Computed values

hexagonal LuO (P6₃/mmc, No. 194) (on the lattice of ScO) was studied in LAK (remark: doubtful), where its average vF equals 4.085 10⁵ m/s.

Within r2SCAN meta-GGA, monoclinic PbBiO₂F (P2₁/m, No. 11) (-1.5% uniaxial strain along [001]) is found to have a cell volume per atom of 18.2 Å^3/atom.